First-principles data

double perovskite NiMnIn₂O₆ by r2SCAN+U => B0 194 GPa
Ti7V16WO32 [I-42m] by r2SCAN+U => B0 180 GPa